First-principles data

We ran DFT (PBEsol) on the (101̄) face of monoclinic Ta₃₅WN₁₈ (Cm) and found that its E_surf is 3.26 J/m2.

We ran DFT (r2SCAN) on the (001) face of monoclinic AlZr₆Nb₆N₁₅ (C2/m) and found that its E_surf is 0.99 J/m2.

When the (110) face of monoclinic NaBa₂₄N₈F₂₃ (Cm) is calculated with DFT (r2SCAN), the E_surf is 0.28 J/m2.

When the (011) face of orthorhombic Li₂Ca₂SiTe (Pmc2₁) is calculated with DFT (r2SCAN), the E_surf is 0.59 J/m2.

We ran DFT (r2SCAN) on the (100) face of tetragonal Rb₂CuSbSe₄ (I4̄) and found that its E_surf is 0.20 J/m2.

When the (111) face of orthorhombic Ca₂TiO₄ (Pbam) is calculated with DFT (r2SCAN), the E_surf is 0.89 J/m2.

When the (110) face of orthorhombic NaBi₃O₈ (Cmmm) is calculated with r2SCAN+rVV10, the E_surf is 0.85 J/m2.

When the (21̄1̄2) face of trigonal LaHfSbO₆ (P312) is calculated with DFT (r2SCAN), the E_surf is 1.13 J/m2.

When the (112) face of tetragonal ScAlSF₄ (P4/mmm) is calculated with DFT (r2SCAN), the E_surf is 0.83 J/m2.

We ran DFT (r2SCAN) on the (331) surface of MgNi2Sb (Fm-3m) (no spin) (remark: perhaps lowered by a distortion) and found that its E_surf is 0.87 J/m2.

When the (202̄1) face of hexagonal CaNi₂Zn₃ (P6/mmm) (spin-unpolarized) is calculated with DFT (r2SCAN), the E_surf is 1.30 J/m2.

When the (110) surface of farringtonite Mg3(PO4)2 (P21/c) is calculated with DFT (r2SCAN), the E_surf is 0.76 J/m2.

We ran DFT (r2SCAN) on the (011) face of orthorhombic BiSbO₃ (Pna2₁) and found that its E_surf is 0.25 J/m2.

When the (112) face of orthorhombic Cu₂GeSeS₂ (Imm2) is calculated with DFT (r2SCAN), the E_surf is 0.47 J/m2.

We ran DFT (r2SCAN) on the (011) face of orthorhombic TiMoN₂ (Imm2) and found that its E_surf is 2.91 J/m2.

When the (011̄8) face of rhombohedral Lu₂Mg₂NiCuBi₄ (R3m) (spin-unpolarized) is calculated with r2SCAN+rVV10, the E_surf is 0.94 J/m2.

We ran r2SCAN+rVV10 on the (010) surface of LiMg2CdAlS5 (Cc) and found that its E_surf is 0.65 J/m2.

When the (100) face of cubic Ac₃Ru₄Ge₁₃ (Pm3̄n) (terminated at a different atomic plane) is calculated with DFT (r2SCAN), the E_surf is 0.94 J/m2.

We ran DFT (r2SCAN) on the (210) face of tetragonal Zr₃P (P4₂/n) and found that its E_surf is 1.93 J/m2.

We ran r2SCAN+D4 on the (221̄) face of monoclinic U₂GeSe (C2/c) and found that its E_surf is 1.01 J/m2.

We ran DFT (r2SCAN) on the (110) face of orthorhombic LaNbO₃ (Pnma) and found that its E_surf is 1.01 J/m2.

We ran DFT (r2SCAN) on the (101̄0) face of hexagonal MgCo₃B₂ (P6/mmm) (spin-unpolarized) and found that its E_surf is 2.50 J/m2.

We ran DFT (r2SCAN) on the (01-12) surface of Fe2Rh3Al (P-3m1) and found that its E_surf is 2.06 J/m2.

When the (112̄0) face of trigonal Al₂V₄O₉ (P3̄c1) is calculated with DFT (r2SCAN), the E_surf is 1.62 J/m2.